Crystal  Case  Method  Shortest O-Rh bond length between adsorbate and surface [Å]  Largest adsorption-induced change in C-O bond length [Å]  Largest adsorption-induced change in O-H bond length [Å]  Largest Δr(C–C) upon adsorption [Å]
acetic acid adsorbed on bare Rh(111)  coverage 1.01 per nm², intact  r²SCAN+rVV10  2.12  -0.047  0.039  -0.006